First-principles data

1. cubic SrMg(110)/tetragonal copper dialuminide (110) stack: r2SCAN+rVV10 separation work 1.77 J/m2, smallest cross-interface atomic separation 2.62 Å, work function of SrMg minus that of CuAl$_{2}$ -1.58 eV